First-principles data

Experimentally, InSbO4 (monoclinic) has a density of 6.89 g/cm³. r²SCAN+rVV10 gives InSbO4 [Cmmm] a ρ of 6.81 g cm⁻³ and an atomization energy per atom of 4.57 eV atom⁻¹.
DFT-r2SCAN predicts that Ba2TiSiP4 [Cmc21] has a ρ of 3.66 g cm⁻³, an energy relative to competing phases of 98 meV per atom and an atomization energy per atom of 4.37 eV atom⁻¹.
r²SCAN+rVV10 predicts that AlSbSiO6 [Pna21] has a ρ of 4.87 g cm⁻³, an energy relative to competing phases of 182 meV per atom and an atomization energy per atom of 5.59 eV atom⁻¹.
Experimentally, GaP (F-43m) has a density of 4130 kg/m³ (cubic -43m) and a cohesive energy of 3.56 eV per atom. DFT-r2SCAN predicts that zinc-blende GaP [F-43m] has a ρ of 4.13 g cm⁻³, an energy relative to competing phases of -459 meV per atom and an atomization energy per atom of 3.64 eV atom⁻¹.
r²SCAN+rVV10 gives Ge3As2Se3 [C2] a ρ of 5.04 g cm⁻³, an energy relative to competing phases of 39 meV per atom and an atomization energy per atom of 3.48 eV atom⁻¹.
DFT-r2SCAN gives CoRhIn2 [Fm-3m] a ρ of 10.10 g cm⁻³, an energy relative to competing phases of 135 meV per atom, an atomization energy per atom of 3.94 eV atom⁻¹ and a D(EF) of 0.27 per eV per atom.
In the lab, SnO (tetragonal, P4/nmm) shows a density of 6.446 g/cm³ (273 K) and a cohesive energy of 4.3188 eV per atom (0 K). r²SCAN+rVV10 predicts that stannous oxide (SnO) [Pbca] has a ρ of 5.88 g cm⁻³, an energy relative to competing phases of 60 meV per atom and an atomization energy per atom of 4.56 eV atom⁻¹.
r²SCAN+rVV10 predicts that La2Mg2Te5 [Cmc21] has a ρ of 5.79 g cm⁻³, an energy relative to competing phases of 43 meV per atom and an atomization energy per atom of 4.20 eV atom⁻¹.
r²SCAN+rVV10 gives Sc2MgGeP4 [P21/m] a ρ of 3.34 g cm⁻³, an energy relative to competing phases of 68 meV per atom, an atomization energy per atom of 4.55 eV atom⁻¹ and a D(EF) of 0.09 per eV per atom.
r²SCAN+rVV10 predicts that SnWO5 [P-1] has a ρ of 7.48 g cm⁻³.
DFT-r2SCAN predicts that TiCrMnC [P4/nmm] has a ρ of 5.75 g cm⁻³, an energy relative to competing phases of 37 meV per atom, an atomization energy per atom of 5.21 eV atom⁻¹ and a D(EF) of 0.37 per eV per atom.
DFT-r2SCAN predicts that CuIrO2 [C2/m] has a ρ of 10.87 g cm⁻³, an energy relative to competing phases of 92 meV per atom, an atomization energy per atom of 4.82 eV atom⁻¹ and a D(EF) of 0.41 per eV per atom.
r²SCAN+rVV10 gives LaGeNbSe5 [P21] a ρ of 5.69 g cm⁻³, an energy relative to competing phases of 123 meV per atom and an atomization energy per atom of 4.66 eV atom⁻¹.
r²SCAN+U+rVV10 gives Bi2FeO5 [P4/nmm] a ρ of 7.15 g cm⁻³, an energy relative to competing phases of 180 meV per atom and a D(EF) of 0.08 per eV per atom.
Experimentally, CaF2 (Fm-3m) has a cohesive energy of 1548 kJ/mol (298 K, enthalpy of atomization at 25 C). Experimentally, CaF2 (fluorite, Fm-3m) has a density of 3.2 g/cm³. DFT-r2SCAN gives calcium fluoride (CaF2) [Fddd] a ρ of 3.31 g cm⁻³ and an atomization energy per atom of 5.21 eV atom⁻¹.
DFT-r2SCAN gives Lu2BeO4 [I4/mmm] a ρ of 10.19 g cm⁻³, an energy relative to competing phases of 209 meV per atom and an atomization energy per atom of 6.80 eV atom⁻¹.
DFT-r2SCAN predicts that ZrTi2C [P63/mmc] has a ρ of 5.28 g cm⁻³, an energy relative to competing phases of 31 meV per atom, an atomization energy per atom of 6.20 eV atom⁻¹ and a D(EF) of 0.62 per eV per atom.
r²SCAN+rVV10 gives CsPbVSe4 [Pnma] a ρ of 5.25 g cm⁻³, an energy relative to competing phases of 7 meV per atom and an atomization energy per atom of 3.73 eV atom⁻¹.
DFT-r2SCAN predicts that Rh2PdAlSi2 [P212121] has a ρ of 8.16 g cm⁻³, an atomization energy per atom of 5.48 eV atom⁻¹ and a D(EF) of 0.17 per eV per atom.
DFT-r2SCAN gives CoRu2 [P-3m1] a ρ of 11.33 g cm⁻³, an energy relative to competing phases of 108 meV per atom, an atomization energy per atom of 5.67 eV atom⁻¹ and a D(EF) of 0.85 per eV per atom.
DFT-r2SCAN gives HfZr3W3 [P6mm] a ρ of 12.12 g cm⁻³, an energy relative to competing phases of 122 meV per atom, an atomization energy per atom of 6.74 eV atom⁻¹ and a D(EF) of 0.97 per eV per atom.
DFT-r2SCAN gives LaTa5N4 [P63/mmc] a ρ of 13.77 g cm⁻³, an energy relative to competing phases of 221 meV per atom, an atomization energy per atom of 7.29 eV atom⁻¹ and a D(EF) of 0.29 per eV per atom.
DFT-r2SCAN gives GeSi2O2 [P2221] a ρ of 3.21 g cm⁻³, an energy relative to competing phases of 65 meV per atom and an atomization energy per atom of 5.53 eV atom⁻¹.
r²SCAN+U gives La2NiMnO6 [C2] a ρ of 6.75 g cm⁻³ and an energy relative to competing phases of 59 meV per atom.
r²SCAN+rVV10 predicts that AuCAs [P-3] has a ρ of 9.05 g cm⁻³, an energy relative to competing phases of 100 meV per atom, an atomization energy per atom of 4.77 eV atom⁻¹ and a D(EF) of 0.22 per eV per atom.
r²SCAN+U predicts that NiIn2GeO6 [Pna21] has a ρ of 6.30 g cm⁻³ and an energy relative to competing phases of 94 meV per atom.
DFT-r2SCAN predicts that MgZnMo2N4 [Pm] has a ρ of 7.17 g cm⁻³, an energy relative to competing phases of 24 meV per atom and an atomization energy per atom of 4.93 eV atom⁻¹.
r²SCAN+rVV10 predicts that Mn3RuGaSb5 [P3m1] has a ρ of 7.14 g cm⁻³, an energy relative to competing phases of 125 meV per atom, an atomization energy per atom of 3.55 eV atom⁻¹ and a D(EF) of 0.38 per eV per atom.
r²SCAN+U+rVV10 predicts that ZnNiSb2O5 [P1] has a ρ of 5.35 g cm⁻³ and an energy relative to competing phases of 108 meV per atom.
r²SCAN+rVV10 gives Zn2Nb2Se5 [C2/m] a ρ of 6.23 g cm⁻³, an energy relative to competing phases of 203 meV per atom, an atomization energy per atom of 4.13 eV atom⁻¹ and a D(EF) of 0.27 per eV per atom.
r²SCAN+rVV10 predicts that CrMnAsF [P21/m] has a ρ of 5.94 g cm⁻³, an energy relative to competing phases of 71 meV per atom, an atomization energy per atom of 4.03 eV atom⁻¹ and a D(EF) of 0.30 per eV per atom.
DFT-r2SCAN gives RbAgSnBi2 [P3m1] a ρ of 6.43 g cm⁻³, an energy relative to competing phases of 132 meV per atom, an atomization energy per atom of 2.37 eV atom⁻¹ and a D(EF) of 0.45 per eV per atom.